Sn3Te2Se [P-3m1] was studied in r2SCAN, where its computed band gap equals 0.0 eV.
Within r²SCAN50+SOC, GeSe₂ [P4₁2₁2, no. 92] is found to have a volume per atom of 27 Å³ per atom.
Pb₄CdTe₅ [R-3m, no. 166] was studied in LDA (remark: doubtful: the gap is so narrow that the bands may be inverted), where its harmonic mean of the directional hole effective masses equals 0.162 m₀.
Within M08-HX, SnSi₃ [Imm2, no. 44] (-0.8% axial strain in the [001] direction) is found to have a computed band gap of 2.6 eV.
Within r2SCAN, NaInTe₂ [P-4m2, no. 115] (remark: doubtful) is found to have a harmonic mean of the directional hole effective masses of 1.038 m₀.
Within HSE12s, EuGe2 [I4/mmm] is found to have a volume per atom of 29 Å³ per atom.
Mg₂AgInSe₄ [I-42m, no. 121] (biaxially strained by +0.75% in the (100) plane) was studied in PBEsol (remark: doubtful), where its average high-frequency dielectric constant equals 6.719 and its polarization-averaged long-wavelength refractive index equals 2.592.
Ga₄TeSe₅ [P1, no. 1] was studied in HSE06, where its ΔH_f equals -0.6 eV atom⁻¹.
Within r²SCAN+D3(BJ)-ATM, KTlAgTaSe₄ [I222, no. 23] is found to have a volume per atom of 27 Å³ per atom.
BaAgSn [P4/nmm, no. 129] was studied in PET-OMat-S (machine-learned potential), where its volume per atom equals 32 Å³ per atom.
Within r2SCAN, CsK₂H₆N₃ [Cm, no. 8] is found to have a volume per atom of 15 Å³ per atom.
Within MACE-MPA-0 (machine-learned potential), La₂Rh₄NiPdB₂ [I4/mmm, no. 139] is found to have a volume per atom of 16 Å³ per atom.